Simulation summary

Ca2FeSbO6 (space group P21/c), neutral He interstitial, 40-atom cell, from the pure elements; DFT (PBEsol) (remark: not the ground state); ΔEf 1.63 eV
GaAl₅N₆ (space group P3m1, trigonal), neutral N vacancy defect (VN) (site 6 of 6), 48-atom supercell, elemental reference states; r2SCAN meta-GGA; ΔEf 6.58 eV
NbW₆Mo (space group P4/mmm, tetragonal), neutral W vacancy defect (VW) (site 3 of 3), 32-atom supercell, elemental reference states; DFT (PBEsol); ΔEf 3.69 eV
Sr₂CdAs₂ (space group Cmc2₁, orthorhombic), neutral Cd vacancy defect (VCd), 30-atom supercell, elemental reference states; AM05 (remark: doubtful: it includes the strain energy of another functional's geometry); ΔEf 2.24 eV
Ga₄AsBi₃ (space group P4̄3m, cubic), neutral Bi-on-As antisite (BiAs), 32-atom supercell, elemental reference states; DFT (PBEsol); ΔEf 0.40 eV
ZrAl3 (space group C2/m), neutral Al vacancy (site 1 of 3), 32-atom cell, Al-rich; DFT (PBEsol) (remark: doubtful: it relaxed to a cell whose proportions differ from the given one's by over 8%); ΔEf 2.06 eV
Cd3Zn3SSe5 (space group P3m1), neutral Se vacancy (site 3 of 5), 36-atom cell, from the pure elements; MACE-MPA-0 (machine-learned potential); ΔEf 2.48 eV
Sn3Si13 (space group Cm), neutral Sn vacancy (site 1 of 3), 48-atom cell, Si-rich; DFT (PBEsol) (remark: doubtful); ΔEf 2.54 eV
ZrRu₂Si₂ (space group I4/mmm, tetragonal), neutral Si-on-Zr antisite (SiZr), 25-atom supercell, elemental reference states; MACE-MPA-0 (machine-learned potential); ΔEf 3.43 eV
Li₂SrSe₂ (space group P3̄m1, trigonal), neutral Se vacancy defect (VSe), 30-atom supercell, elemental reference states; PET-OMat-S (machine-learned potential); ΔEf 4.56 eV
BaAg2SiSe2Te2 (space group C2), neutral Ba vacancy, 32-atom cell, from the pure elements; BEEF-vdW (remark: doubtful: it includes the strain energy of another functional's geometry); ΔEf 4.94 eV
Mg₁₅Mn (space group P6̄m2, hexagonal), neutral Mg vacancy defect (VMg) (site 5 of 5), Mg-rich environment, 48 atoms per supercell; rMS-RPBEl (remark: doubtful: it includes the strain energy of another functional's geometry); ΔEf 0.89 eV